First-principles data

According to PBEsol on HSE06 geometries, Hf on Al's site next to a vacancy of O in θ-Al2O3 in C2/m (charge 0, spin 1/2, on the Al site with 6 O at a mean 1.93 Å and the O site with 3 Al at a mean 1.79 Å, about Cs symmetry) has a net spin on all the Al atoms of 0.30 electrons, a net spin on all the Hf atoms of 0.44 electrons and a net spin on all the O atoms of 0.26 electrons.